Calculated properties

Y4BeI5 (C2/m); r2SCAN+rVV10; formation energy -1.16 eV per atom
Ba3In3Al2 (Cmcm), (010) surface; RPBE; adsorption energy of N by RPBE 0.10 eV